{"compound": "HfS2Cl2", "system": "2D sheet", "method": "HSE06", "ionization energy [eV]": 6.78}